hexagonal ordered Mo0.75W0.25O2 in P-6m2, no. 187 by PBE+D3(BJ) (remark: doubtful: the cell and its end members may not have kept one structure) => enthalpy of mixing ΔH_mix from the P63/mmc end members WO2 and MoO2 0.271 meV atom⁻¹
rhombohedral Ga1 S1 Te1 Tl1 in R3m, no. 160, freestanding sheet, layer count 2 by DFT-LDA => computed VBM–CBM gap 0.00 eV
orthorhombic Ba2 O12 Pb1 Sn1 Ti4 in Amm2, no. 38 by SevenNet-l3i5 (machine-learned potential) => incompressibility 64 GPa
hexagonal N1 Zr1(10-10) surface in P63/mmc, no. 194, film thickness 8.3 Å by DFT (PBE) => vacuum work function 3.93 eV [experiment: N1 Zr1 (Fm-3m): work function = 3.9 eV]
MgZnO2 in R3m, (11-20) surface, 6.5 Å film by DFT (r2SCAN) => ionization potential (IP) 5.64 eV
monoclinic ordered Sn0.4Ge0.6(100) surface in C2/m, no. 12, H-terminated 18.7 Å slab by DFT (PBE) => surface energy γ relative to the bulk crystal and gas-phase H2 0.443 J/m2
Rb2PdHgI6 in I4/mmm by PET-OMat-S (machine-learned potential) => ω_max(Γ) of the simulation cell 191.0 1/cm
TlGaPAs in P3m1, (11-20) surface, 6.1 Å film by DFT-LDA => computed minimum direct band gap 0.846 eV